{"formula": "a free-standing (101) film of 16 cation layers cut from polar orthorhombic (Pca21) Hf0.5Zr0.5O2", "case": "polar axis c, Hf and Zr in alternate planes, bare", "xc": "r²SCAN+rVV10", "remark": "not checked against measurements; only metastable; rough; far above the gap, so probably not the lowest triplet", "E(triplet) − E(singlet) [eV]": 4.3}